When Ba2Mg4AgIn3 (P-4m2) is calculated with r²SCAN, the interband imaginary permittivity ε″ at 3 eV is 12 and the interband imaginary permittivity ε″ at 5 eV is 3.2.